Calculated properties

Crystal	Space group	Case	measured	Theory	Calculated energy band gap [eV]
Be2Cd3SSe4	No. 119	with the lattice vectors of Be2Zn3SSe4	-	r2SCAN	1.87
chalcopyrite CuGaS2	I-42d	-0.75% uniaxial strain along [100]	unstrained CuGaS2 (chalcopyrite, I-42d): band gap 2.43 eV (direct)	PBEsol	0.85
Lu6CN2	C2/m	-	-	HISS	0.00
Ag2ZnSiS4	I-4	-3% biaxial strain in the (001) plane	unstrained Ag2ZnSiS4 (Pc): optical gap 3.28 eV	r2SCANh	2.80
Rh3Au	No. 221	-	-	LDA	0.00
Zr2InN	No. 194	+1% uniaxial strain parallel to [0001]	-	PBEsol	0.00
TiSnTe4	No. 36	-	-	r2SCAN+rVV10	0.15
Zr4N5	I4/m	+1.6% biaxial strain in the (001) plane, other dimensions held	-	MS0	0.00